Calculated properties

| formula | symmetry | system | theory | remark | result |
|---|---|---|---|---|---|
| TiN | Fm-3m, No. 225 | solute Ru atoms, rich limits from the elemental reference phases or the onset of spontaneous vacancy formation, neglecting secondary compound phases | optB86b-vdW on r²SCAN geometries | not checked against measurements | Q_int (equilibrium, Ti-rich, from the most stable site) 6.10 eV; Q_int (equilibrium, N-rich, from the most stable site) 8.61 eV |
| NiSi | Pnma, No. 62 | solute Cu atoms, rich limits from the elemental reference phases or the onset of spontaneous vacancy formation, neglecting secondary compound phases | optB86b-vdW on r²SCAN geometries | not checked against measurements | Q_int (equilibrium, Ni-rich, from the most stable site) 3.18 eV; Q_int (equilibrium, Si-rich, from the most stable site) 2.83 eV |
| MoSi2 | I4/mmm, No. 139 | solute Al atoms, rich limits from the elemental reference phases or the onset of spontaneous vacancy formation, neglecting secondary compound phases | DFT-r2SCAN | not checked against measurements; may not be converged with the cell's size; this route is in doubt | Q_int (equilibrium, Mo-rich, from the most stable site) 6.72 eV; Q_int (equilibrium, Si-rich, from the most stable site) 6.02 eV |
| TiB2 | P6/mmm, No. 191 | solute Si atoms, rich limits from the elemental reference phases or the onset of spontaneous vacancy formation, neglecting secondary compound phases | optB86b-vdW on r²SCAN geometries | not checked against measurements; may not be converged with the cell's size; this route is in doubt | Q_int (equilibrium, Ti-rich, from the most stable site) 9.82 eV; Q_int (equilibrium, B-rich, from the most stable site) 8.48 eV |
| TaC | Fm-3m, No. 225 | solute Ru atoms, rich limits from the elemental reference phases or the onset of spontaneous vacancy formation, neglecting secondary compound phases | RPBE on r²SCAN geometries | not checked against measurements | Q_int (equilibrium, Ta-rich, from the most stable site) 7.58 eV; Q_int (equilibrium, C-rich, from the most stable site) 7.99 eV |
| Ta4N5 | I4/m, No. 87 | solute Al atoms, rich limits from the elemental reference phases or the onset of spontaneous vacancy formation, neglecting secondary compound phases | DFT-r2SCAN | not checked against measurements | Q_int (equilibrium, Ta-rich, from the most stable site) 4.83 eV; Q_int (equilibrium, N-rich, from the most stable site) 6.78 eV |
| IrO2 | P42/mnm, No. 136 | solute W atoms, rich limits from the elemental reference phases or the onset of spontaneous vacancy formation, neglecting secondary compound phases | optB86b-vdW on r²SCAN geometries | not checked against measurements | Q_int (equilibrium, Ir-rich, from the most stable site) 6.83 eV; Q_int (equilibrium, O-rich, from the most stable site) 9.66 eV |
| Ta2C | P-3m1, No. 164 | solute Mo atoms, rich limits from the elemental reference phases or the onset of spontaneous vacancy formation, neglecting secondary compound phases | optB86b-vdW on r²SCAN geometries | not checked against measurements | Q_int (equilibrium, Ta-rich, from the most stable site) 9.14 eV; Q_int (equilibrium, C-rich, from the most stable site) 10.13 eV |